DFT results

Formula, System, Functional, Remark, Energy cost of desorption [eV]
otherwise clean (001) surface of InAs in the β2(2×4) structure, "reaction Cl* → Cl(g) (desorption of a radical) at a surface As atom, a neighbouring As bears nothing, the dimer is a top one, 2.96 nm² cell", RPBE//r2SCAN+rVV10, not checked against measurements, 1.80